Computed values

We ran r2SCAN+rVV10 on spinel magnesium scandium selenide (Fd-3m) and found that its ρ is 4.14 g/cc, its energy relative to competing phases is 0 meV atom⁻¹ and its cohesive energy per atom is 4.83 eV per atom.
When a (11-1) slab of PbO (lead monoxide) (C2/c) is calculated with r²SCAN, the surface formation energy is 0.1 J/m^2.